| Formula | Symmetry | Theory | Remark | Result |
|---|---|---|---|---|
| HfZr3Co4Ni4In4 | #215 | LAK | - | net magnetic moment 0.50 μB per atom |
| CsBrF2 | #166 | PBEsol | - | elastic constant C11 19.21 GPa; elastic constant C12 11.90 GPa; elastic constant C13 11.09 GPa; elastic constant C33 15.16 GPa; elastic constant C44 -0.97 GPa |
| Ni2ZnSi2 | #12 | HSE06 | without LO-TO splitting | highest zone-center phonon frequency 397 cm⁻¹ |
| Ba3As2P | #189 | PET-OMat-S+D3(BJ) (machine-learned potential) | without LO-TO splitting | highest zone-center phonon frequency 409 cm⁻¹ |